MACE-MPA-0 (machine-learned potential) gives L12 Pd3Fe(1 1 1) in Pm-3m (thickness t = 11.2 Å) an E_surf of 1.4 J m-2. DFT-PBEsol predicts that hexagonal tungsten phosphide(10-10) in P63mc (thickness t = 7.8 Å) has an E_surf of 0.0 J m-2. PW91 gives tetragonal tin antimonide(1 0 0) in P4/mmm (thickness t = 9.3 Å) (remark: doubtful: it includes the strain energy of another functional's geometry) an E_surf of 0.3 J m-2. DFT-PBE gives marcasite-type copper diselenide(1 0 0) (thickness t = 7.5 Å) (remark: doubtful: it includes the strain energy of another functional's geometry) an E_surf of 0.4 J m-2. DFT-PBE predicts that tetragonal zirconium oxide(1 0 0) (thickness t = 7.2 Å) (remark: doubtful: it includes the strain energy of another functional's geometry) has an E_surf of 1.0 J m-2. Experiment gives ZrO2 (tetragonal, P42/nmc) a mean surface energy of 0.9 J/m² (nanostructure, surface enthalpy, nanocrystalline samples, area from XRD crystallite size, oxide melt solution calorimetry). DFT-PBE predicts that B1 hafnium monocarbide(1 1 0) (thickness t = 4.9 Å) (remark: doubtful: it includes the strain energy of another functional's geometry) has an E_surf of 3.8 J m-2. In experiments on HfC (phase not stated), the mean surface energy is 1.825 J/m² (1773 K, multiphase equilibrium). EAM (force field) gives monoclinic AgAl3(0 0 1) in C2/m (thickness t = 4.8 Å) an E_surf of 1.1 J m-2. MACE-MPA-0 (machine-learned potential) gives orthorhombic manganese arsenide(0 0 1) in Pnma (thickness t = 11.9 Å) an E_surf of 1.0 J m-2. DFT (LDA) gives cubic AgCuNiSn(1 1 0) in F-43m (thickness t = 6.7 Å) (remark: doubtful: it includes the strain energy of another functional's geometry) an E_surf of 1.5 J m-2. r2SCAN+rVV10 gives the (110) surface of VNbO4 in I41md (9.4 Å film) (remark: doubtful: it includes the strain energy of another functional's geometry) an E_surf of 1.4 J m-2. DFT-PBEsol gives orthorhombic titanium orthosilicate(1 0 0) in Cmmm (thickness t = 15.7 Å) (remark: doubtful: it includes the strain energy of another functional's geometry) an E_surf of 0.9 J m-2. SevenNet-0 (machine-learned potential) gives monoclinic AuIn4(1 0 0) in C2/m (thickness t = 12.1 Å) an E_surf of 0.3 J m-2. DFT-PBEsol gives the (110) surface of L10 PtFe in P4/mmm (3.8 Å film) an E_surf of 2.4 J m-2. DFT-PBE predicts that delta-titanium mononitride(0 0 1) (thickness t = 6.4 Å) has an E_surf of 1.2 J m-2. r2SCAN+rVV10 predicts that marcasite-type iron diselenide(0 1 0) (thickness t = 11.6 Å) (remark: doubtful: it includes the strain energy of another functional's geometry) has an E_surf of 1.3 J m-2. TPSS gives the (001) surface of rock-salt BaSe in Fm-3m (6.6 Å film) (remark: doubtful: it includes the strain energy of another functional's geometry) an E_surf of 0.3 J m-2. DFT-PBE gives γ-TiCu(1 1 0) in P4/nmm (thickness t = 4.4 Å) an E_surf of 1.8 J m-2. DFT-r2SCAN predicts that cubic IrSi2(1 1 1) in Fm-3m (thickness t = 6.6 Å) has an E_surf of 1.1 J m-2. PET-OMAD-S (machine-learned potential) gives cubic tin(1 1 1) in Fm-3m (thickness t = 10.9 Å) an E_surf of 0.4 J m-2. Experiment gives Sn (I41/amd) a mean surface energy of 0.673 J/m² (at melting point, in vacuum, zero creep). DFT-PBEsol predicts that fcc palladium(1 1 1) (thickness t = 6.7 Å) has an E_surf of 1.7 J m-2. Experimentally, Pd (fcc, Fm-3m) has a mean surface energy of 2.1 J/m². SevenNet-0 (machine-learned potential) predicts that cubic stannic oxide(0 0 1) in Pa-3 (thickness t = 7.8 Å) has an E_surf of 1.3 J m-2. DFT-PBEsol predicts that the (001) surface of SrPtSi in P213 (12.9 Å film) has an E_surf of 1.3 J m-2. PET-MAD-S 1.6 (machine-learned potential) predicts that a (11-20)-oriented surface of gray antimony (Sb) (thickness t = 17.3 Å) has an E_surf of 0.6 J m-2. optB86b-vdW predicts that trigonal Ga2NAs(11-20) in P3m1 (thickness t = 7.1 Å) (remark: doubtful: it includes the strain energy of another functional's geometry) has an E_surf of 0.2 J m-2.